Task: estimate the r2SCAN+U result for MnF3 [P42/mnm].
Answer: ab-plane effective electron mass 4.9 m_e